First-principles data

| crystal | symmetry | system | method | work function φ [eV] |
|---|---|---|---|---|
| Al4 Nb2 Sc1 | No. 139 | (1 0 3) surface | GGA-PBEsol | 3.89 |